Calculated properties

With r2SCAN meta-GGA, we obtain for the point defect Pd_Ga in CuAu-ordered Ga0.5Al0.5As (ordered alloy) (remark: this charge state isn't settled) a nearest-neighbour Pd–As distance, charge state +1 of 2.46 Å, a distance of the Pd atom from the lattice site, charge +1 of 0.03 Å, a nearest-neighbour Pd–As distance, charge state 0 of 2.45 Å, a distance of the Pd atom from the lattice site, charge 0 of 0.07 Å, a nearest-neighbour Pd–As distance, charge state -1 of 2.46 Å and a distance of the Pd atom from the lattice site, charge -1 of 0.05 Å.